DFT results

When the reaction P=O + HF → P(F)-OH of one molecule with one P=O bond in Si₂₈B₆P₄O₇₅ model of BPSG with three B and two P for every 14 Si (at one 1.45 Å bond picked as typical, with the attacked P bonded to O at 1.45, O at 1.57, O at 1.57 and O at 1.58 Å, and the double bond's O to P at 1.45 Å, the 1st of 2 such) is calculated with transition-state theory on r2SCAN+rVV10 (remark: not checked against measurements; the glass is a bond-switching model; no tunnelling or back reaction), the lg A at 900 °C (prefactor A in s⁻¹, incl. ZPVE contribution) is 12.1.